Within optB88-vdW on rev-vdW-DF2 geometries, an ordered monolayer of the phosphonic acid C11H26NO3P (R-PO(OH)2 → RPO3H* + ½ H2, R = 11-aminoundecyl) on pristine RuAl(110) (3.99 molecules per nm², 1 per cell) (remark: not checked against measurements; r2SCAN+rVV10's magnetism here may be an artefact; noisy by about 0.05 eV) is found to have a substrate workfunction (WF) before SAM deposition of 4.91 eV.
Within binary-encounter-Bethe (BEB) theory on G0W0 levels//ωB97X-D3(BJ), gaseous Pd(OH)(dmap) (name: (1-dimethylamino-2-propoxo)(hydroxo)palladium) (remark: not checked against measurements) is found to have a σ_ion (total, electron impact, 70 eV) of 27.5 Å², a σ_ion (total, electron impact, 100 eV) of 27.2 Å², a σ_ion (total, electron impact, 200 eV) of 22.3 Å², a σ_ion (total, electron impact, 500 eV) of 13.4 Å² and a σ_ion (total, electron impact, 1000 eV) of 8.21 Å².
BH3 adsorbed on Mo(110) precovered with 6.2 I per nm² (1.12 nm² cell) was studied in rev-vdW-DF2 (remark: this method missed its lab check on clean surfaces), where its energy of adsorption (negative = exothermic) equals -2.00 eV and its change in E_ads with respect to the pristine surface (positive = less strongly bound) equals 0.97 eV.
The etch reaction 1/2 La2O3(s) + 3 Htfac(g) → La(tfac)3(g) + 1.5 H2O(g) (tfac = trifluoroacetylacetonate) of bulk solid phase of La2O3 (P-3m1) was studied in ωB97M-V//r2SCAN+rVV10 (remark: only r2SCAN+rVV10 has a lab check's verdict), where its overall reaction energy per removed atom equals -0.70 eV.
Within r2SCAN-D4/SMD//B3LYP-D4, HF-induced splitting of Ge(OH)3-SiH3 (SiGe model cluster) at its Ge–Si bond with H3O⁺ as co-reactant under aqueous conditions (3 further explicit waters, etchant at 1 mol/L, its parts already together, associative path) (remark: this method missed its lab check; ωB97M-V's barriers for Ge and SiGe are far above those from measured etch rates) is found to have a largest free energy barrier at 25 °C measured from the reactants or any preceding on- or off-pathway minimum of 186.0 kJ mol⁻¹ and a log10 of the reaction rate per bond in 1/s from the Eyring equation at 25 °C with the preassociated etchant complex at 1 M of -19.8.
Within one-shot HSE06 on r2SCAN+rVV10 orbitals and geometries, a free-standing rutile (P42/mnm) TiO2(101) slab with 6 cation layers (2×1 cell, with 1 × (3 O replaced by 2 N) on each face per 50 Å² cell) (remark: not checked against measurements) is found to have a surface energy (mean of both faces, relative to the crystal and free NH3 and H2O at 0 K) of 1.95 J/m², an oxygen-to-nitrogen exchange reaction energy of the bare film with NH3, evolving H2O, per 3 O replaced by 2 N (negative when favoured) of 2.634 eV and an IE shift vs. bare film (from bulk E_v, avg. of both faces) of 0.51 eV.
Within RPBE, Pd diffusion in bulk fcc Cu (remark: the same calculation in r2SCAN missed its lab check) is found to have a Pd_Cu–V_Cu pair migration barrier of 0.84 eV.
the reactant complex of the gas-phase protolysis Ru(acac)3 + HCl → Ru(acac)2Cl + Hacac (doublet; Hacac: acetylacetone (enol), acac: acetylacetonate) was studied in ωB97X-D3(BJ), where its entropy with respect to the infinitely separated reactants (298 K, 1 bar) equals -128.0 J/(mol K), its Σq_Hirshfeld (atoms of reactant 1) equals 0.09 e and its net spin population on the first reactant fragment equals 1.00.
Lithium replacing titanium (LiTi) in tetragonal O3PbTi was studied in DFT-HSE06 (remark: this charge state isn't settled), where its nearest-neighbour Li–O distance, charge state -1 equals 2.00 Å, its displacement of Li from the lattice site in charge state -1 equals 0.19 Å, its nearest-neighbour Li–O distance, charge state -3 equals 1.94 Å and its displacement of Li from the lattice site in charge state -3 equals 0.21 Å.
A Ga atom (bonded to 4 O; 3.92 Å from the defect) at an O vacancy holding two H (charge 0; as two H on metals; the missing O was bonded to 2 Ga and 1 Zn; nearest metals Ga at 1.8 Å, Ga at 1.9 Å, Zn at 2.5 Å, Ga at 2.6 Å and Zn at 3.2 Å) in amorphous In-Ga-Zn oxide (In:Ga:Zn = 1:3:6) was studied in DFT-r2SCAN (remark: not checked against measurements; a learned potential made the glass; with the core hole its sign may differ), where its initial-state contribution to the Ga 1s binding energy shift from the average over Ga atoms in the defect-free film equals 0.58 eV and its initial-state gallium 1s core-electron binding energy minus that of the same atom without the defect equals -0.08 eV.
An O atom (bonded to 2 Ga and 1 Zn; 3.46 Å from the defect) at an O vacancy holding one H (charge +1; as H on metal; the missing O was bonded to 1 In, 2 Ga and 1 Zn; nearest metals Ga at 1.9 Å, In at 2.4 Å, Zn at 2.5 Å, Ga at 2.6 Å and Ga at 3.5 Å) in amorphous oxide with a metal composition of In:Ga:Zn = 3:2:1 was studied in DFT-r2SCAN (remark: such values missed their lab check; a learned potential made the glass), where its ¹⁷O quadrupolar coupling constant C_Q equals 4.27 MHz and its EFG asymmetry parameter η equals 0.34.
Within LC-ωPBE-D3(BJ)/SMD//B3LYP-D4, Si–C scission (cluster: Si(OH)3-CH3, model for: low-k OSG, etchant: aq. OH⁻) (1 further explicit water, etchant at 1 mol/L, associative path) (remark: this method missed its lab check; with so few waters the separated reactants lie too high, so the etchant seems too reactive) is found to have a free energy of the pre-reaction complex with respect to the isolated reactants at 25 °C of -10.7 kJ mol⁻¹, a Gibbs free energy difference ΔG at 25 °C of transition state 1 (Si-O formation accompanied by H transfer) with respect to the sum of the isolated reactants of 39.2 kJ mol⁻¹, a free energy of the adduct intermediate relative to the isolated reactants at 25 °C of 15.7 kJ mol⁻¹, a Gibbs free energy change from the separate reactants to transition state 2 (Si–C bond rupture with 2 H transfers) at 25 °C of 109.8 kJ mol⁻¹ and a Gibbs free energy of the product complex relative to the separated reactants at 25 °C of -107.9 kJ mol⁻¹.